{"compound": "SnH3(CH3) + H2 → SnH4 + CH4 protolysis transition state in the gas phase", "system": "S = 0 pathway", "method": "ωB97X-D3(BJ)", "breaking tin–carbon bond distance [angstrom]": 2.43, "MBO of the breaking Sn–C bond": 0.48, "length of the breaking H–H bond [angstrom]": 1.14, "Mayer bond order of the breaking H-H bond": 0.38, "r(Sn–H) for the bond being formed [angstrom]": 2.07, "BO_Mayer(Sn–H) of the forming bond": 0.39}